DFT results

Calculations on interstitial H in the Rh(100) subsurface (H in its lowest-energy position at depths up to 2.15 Å, 1.7 atoms nm⁻²) with RPBE on rescaled rev-vdW-DF2 geometries (remark: the same calculation in rev-vdW-DF2 missed its lab check on pure metals) yield an incorporation energy of H with μ_H = ½ E(H2) (gas-phase molecule, negative if exothermic) of 0.44 eV and a relative energy vs. surface H of 0.80 eV.
With r2SCAN, we obtain for an O atom (bonded to 1 In and 3 Ga; 2.56 Å from the defect) at interstitial H (charge -1; as H on metal; nearest metals In at 1.8 Å, In at 1.8 Å, Ga at 2.7 Å, Ga at 3.1 Å and In at 3.2 Å) in InGaZnO4 (amorphous) (remark: not checked against measurements; a learned potential made the glass; usually not the lowest form at this charge; without the cell's charged background, about 0.2 eV higher per unit of positive charge; with the core hole its sign may differ) a ΔEB(O 1s, initial state) with respect to the pristine-film O average of -0.11 eV and an O 1s binding energy shift without final-state effects, relative to the same atom in the absence of the defect of 0.14 eV.
With r2SCAN+rVV10, we obtain for adsorbed B2H6 on a hydroxylated rutile SnO2(110) slab with 4.7 terminal OH and 4.7 bridging OH per square nanometre (coverage 0.78 per nm², reacted: split into 2 × BH2 (on O) and H2 (unbound), 4 B-H bonds opened and 1 H-H bond formed) (remark: not checked against measurements; electrons probably enter the slab's conduction band, so it's sensitive to the cell and method; depends on the slab's thickness; other products may be lower) a reaction energy for chemisorption from the gas, with reaction at the surface (negative = exothermic) of -0.15 eV.
Calculations on the reaction Mo(N(CH3)2)4* → Mo(CH3NCH2)(N(CH3)2)3* + H* on Mo(110) precovered with 3.4 C2H5 per nm² (surface cell area 1.75 nm²) with RPBE//rev-vdW-DF2 yield a transition-state energy relative to the gas-phase reactant of 2.06 eV and a transition-state energy relative to that on the clean surface, both referenced to the gas phase of 2.32 eV.